An O atom (neighbours Ga at 1.88 Å (which has 4 O), In at 2.04 Å (4 O), In at 2.07 Å (5 O); 2.35 Å from the defect) at an O vacancy (charge +2; the missing O was bonded to 2 In and 1 Ga; nearest metals In at 2.1 Å, In at 2.5 Å, Ga at 2.6 Å, Ga at 3.2 Å and Zn at 3.6 Å) in reduced-density amorphous InGaZnO4 (ρ = 5.53 g cm⁻³) was studied in LAK ΔSCF on r²SCAN geometries (remark: not checked against measurements; a learned potential made the glass; includes a lasting rearrangement of the glass; without the cell's charged background, about 0.2 eV higher per unit of positive charge), where its oxygen 1s core-level binding energy minus its mean value in the film without defects equals 0.60 eV.